DFT results

DFT (PBE) predicts that the point defect Al(Ga) in CdGa2 (space group P-3m1, trigonal) (1/18 substitution) (remark: doubtful) has an electronic density of states near the Fermi level (within about 0.4 eV) of 0.346 states/eV per atom.